Calculated properties

Within r2SCAN, Ag2CdSnTeS2Se in Cm, monoclinic (uniaxially strained by -1.2% along [010]) is found to have a volume of 27.4 Å³/atom.
In4PAsSb2 in C2, monoclinic was studied in HSE06 (remark: doubtful: it includes the strain energy of another functional's geometry), where its energy relative to the P-4m2 order equals -6.298 meV/atom.
B5Al2Sb7 in I-4m2 was studied in PET-OMat-S (machine-learned potential), where its lowest optical phonon at the zone centre (negative if imaginary) equals 40.50 cm⁻¹.
Mn3WO6 in R-3, rhombohedral was studied in TASK (remark: not the ground state), where its onset of strong absorption (10 per μm) equals 1.946 eV, its reflectance at 589 nm equals 23.75 %, its refractive index at 589 nm equals 2.670, its extinction coefficient at 589 nm equals 0.733, its refractive index at 193 nm equals 1.653 and its extinction coefficient at 193 nm equals 0.927.
Within optPBE-vdW, Cu2PtNiAl4 in Fmm2 (remark: doubtful: it includes the strain energy of another functional's geometry) is found to have a formation energy of -0.51 eV/atom.
Cd3ZnS2Te2 in Pmm2, orthorhombic was studied in HSE06, where its computed band gap equals 1.51 eV.
Within r2SCAN, an ultrathin sheet of NbSnSe4 (in-plane strain: +1%, biaxial) is found to have a mean distance to the nearest neighbour of 2.635 Å, a height between the outermost atoms of 3.069 Å, a shortest distance from Sn to its first shell of neighbours of 2.734 Å and a longest distance from Sn to its first shell of neighbours of 2.788 Å.
MoFeIr2 in P4/mmm, tetragonal was studied in MACE-MPA-0 (machine-learned potential), where its lowest optical phonon at the zone centre (negative if imaginary) equals 87.25 cm⁻¹.